Simulation summary

| Formula | Symmetry | Case | Method | Remark | Result |
|---|---|---|---|---|---|
| MnLi$_{2}$SiO$_{4}$ | Pmn2$_{1}$, #31 | Cu$_{Mn}$, 1 out of 4 | AM05 | doubtful: the moment doesn't fit the electron count, so bands are partly filled on this k-mesh | net spin moment of the cell 14.7 μB; largest spin moment on one atom 3.828 μB |
| monoclinic potassium gold chloride (KAuCl2) | C2/m, No. 12 | - | r2SCAN | - | volume 37.6 Å³ per atom |
| ZrY$_{2}$As$_{3}$ | I4/mmm, #139 | (1 1 0) facet, 11.2 Å thick | PET-OMAD-S (machine-learned potential) | - | surface energy 0.71 J/m² |
| Nb$_{2}$ZrSnS$_{8}$ | P3m1, #156 | neutral S$_{Sn}$, 48-atom simulation cell | rVV10 | - | density of states within about 0.4 eV of the Fermi level 0.379 states/eV per atom |
| Nb$_{2}$TiSiGe$_{5}$ | C2, #5 | - | r2SCAN | - | energy of formation -0.38 eV per atom |
| AuPdCa$_{2}$ | P2$_{1}$/m, #11 | - | PBEsol | - | lowest optical phonon at the zone centre (negative if imaginary) 50.07 cm⁻¹ |
| In2SeS | Pmn21 | - | r2SCAN | - | volume 26.3 Å³ per atom |
| Sn$_{3}$F$_{8}$ | P2$_{1}$/c, #14 | Ge$_{Sn}$ (6-fold site), 1 out of 12 | r2SCAN | - | computed widest gap near the Fermi level 3.866 eV; computed gap between filled and empty levels 3.866 eV |
| SnGe6Si | Cm | neutral Ge vacancy (site 1 of 12), 32-atom cell | r2SCAN | - | mean outward shift of the defect site's first shell of neighbours -0.480 Å; largest shift of a host atom 1.938 Å |
| GaSc$_{8}$B$_{18}$ | C2/m, #12 | near configuration | HSE06 | - | density of states within about 0.4 eV of the Fermi level 0.207 states/eV per atom |
| La8As3PSe4 | R-3m | Cl substituting for Se (site 1 of 2), 1 in 8 | r2SCAN | - | density of states within about 0.4 eV of the Fermi level 0.440 states/eV per atom |
| Al$_{2}$PbO$_{4}$ | Ama2, #40 | - | PBEsol | - | energy of formation -2.54 eV per atom |